First-principles data

* Ga3TeSeS, atomically thin sheet: DFT (LDA) electron effective mass 0.20 mₑ
* MgZnSi2O6 (Cm): DFT-PBEsol electron effective mass 0.36 mₑ
* strontium aluminum zirconium oxide (SrAl2ZrO6) (P4/mmm): DFT-PBEsol electron effective mass 0.59 mₑ
* LaFeO3 (lanthanum ferrite) (R3m): revTPSS (remark: doubtful) electron effective mass 4.61 mₑ